Q: What does PET-MAD-S 1.6 (machine-learned potential) give for orthorhombic Pb2SrS3 in No. 71?
A: The average volume per atom is 27 Å³/atom.

Task: estimate the SevenNet-0 (machine-learned potential) result for orthorhombic Si2Ge3C in No. 44 (at p = 5 GPa) (remark: doubtful: it relaxed to a cell whose proportions differ from the given one's by over 8%).
Answer: average volume per atom 17 Å³/atom

Q: What does HSE06 give for cubic HfZr3CN3 in No. 221?
A: The average volume per atom is 12 Å³/atom.

Task: estimate the MACE-MPA-0 (machine-learned potential) result for triclinic Ba5Ca3Cd2 in No. 1.
Answer: average volume per atom 47 Å³/atom

Task: estimate the r2SCAN result for Cd3Mg2S4Se in R3m.
Answer: average volume per atom 25 Å³/atom

Task: estimate the PBEsol+D3 result for tetragonal KRbMg2As2 in No. 99.
Answer: average volume per atom 27 Å³/atom

Q: What does MACE-MPA-0 (machine-learned potential) give for rhombohedral ZrSeH2 in No. 160?
A: The average volume per atom is 12 Å³/atom.

Task: estimate the PET-OMat-S (machine-learned potential) result for tetragonal SrSiAs2 in No. 122.
Answer: average volume per atom 26 Å³/atom

Task: estimate the HSE06 result for rhombohedral Mg2Cu3S4Te in No. 160 (uniaxial strain ε = -3% along [0001]).
Answer: average volume per atom 21 Å³/atom

Task: estimate the r2SCAN result for CdSnTe2 in R-3m.
Answer: average volume per atom 30 Å³/atom

Task: estimate the OFR2 result for AuCd-type MoPt (uniaxial strain ε = +0.5% along [001]).
Answer: average volume per atom 15 Å³/atom

Task: estimate the vdW-DF-cx result for orthorhombic Ti3Ir2NiZnAl2 in No. 38.
Answer: average volume per atom 14 Å³/atom